DFT results

Compound  Symmetry  System  Method  Remark  Energy of formation [eV]
Mg₂NSr₆  Fm3̄m, #225  neutral vacant Sr site, 36-atom host supercell, chemical potentials taken from the elemental phases  HSE  doubtful: it includes the strain energy of another functional's geometry  1.00
F₃FrSr  Pm3̄m, #221  neutral Kr in an interstitial position, 35-atom host supercell, chemical potentials taken from the elemental phases  GGA-PBEsol  -  1.79
Ag₃GeMg₄  R3̄m, #166  neutral vacant Mg site (14-fold site), 32-atom host supercell, chemical potentials taken from the elemental phases  DFT-LDA  doubtful: it includes the strain energy of another functional's geometry  1.70
Ge₂Si₅Sn  I4̄2m, #121  neutral vacant Ge site, 32-atom host supercell, chemical potentials taken from the elemental phases  HSE  doubtful: it includes the strain energy of another functional's geometry  4.13
Rh3PtAl4  P4/mmm  neutral Rh-on-Al antisite (next to 8 Rh), 32-atom cell, from the pure elements  rev-vdW-DF2  doubtful: it includes the strain energy of another functional's geometry  2.85
Ca₂Se₄SrY  P2/m, #10  neutral vacant Ca site (site 2 of 2), 32-atom host supercell, chemical potentials taken from the elemental phases  HSE  doubtful: it includes the strain energy of another functional's geometry  1.67
Ta2WN3  P3  neutral Ta vacancy (6-fold site), 36-atom cell, from the pure elements  GGA-PBEsol  -  0.28
AsSn₂Te  P3̄m1, #164  neutral vacant Sn site (next to 6 Te), 36-atom host supercell, chemical potentials taken from the elemental phases  GGA-PBEsol  -  0.40
HgZn2SeTe2  P3m1  neutral Hg vacancy (next to 4 Te), 36-atom cell, from the pure elements  vdW-DF-cx  doubtful: it includes the strain energy of another functional's geometry  1.21
CaLaPTe  R3m  neutral La vacancy, 28-atom cell, from the pure elements  GGA-PBEsol  doubtful  7.23
RuNi4Al5  P4/m  neutral Al vacancy (8-fold site), 30-atom cell, from the pure elements  PET-OMat-S (machine-learned potential)  -  2.47
S₅Se₃VW₃  Pm, #6  neutral vacant Se site (site 1 of 3), 24-atom host supercell, chemical potentials taken from the elemental phases  optPBE-vdW  doubtful: it includes the strain energy of another functional's geometry  2.60
C₄Ge₃Si₇  R3, #146  neutral vacant C site (site 2 of 2), 42-atom host supercell, chemical potentials taken from the elemental phases  revTPSS  doubtful: it includes the strain energy of another functional's geometry  1.51
AlFe₂Ga  Fm3̄m, #225  neutral Fe on the Al site, 32-atom host supercell, chemical potentials taken from the elemental phases  GGA-PBEsol  -  0.59
In₂Mg₆Zn  P6̄2m, #189  neutral In on the Mg site (13-fold site), 27-atom host supercell, chemical potentials taken from the elemental phases  r2SCAN+D3(BJ)  -  0.31
Al₃Au₄La₂Si  P4̄m2, #115  neutral vacant Au site (site 1 of 3), 30-atom host supercell, chemical potentials taken from the elemental phases  HSE  doubtful: it includes the strain energy of another functional's geometry  1.92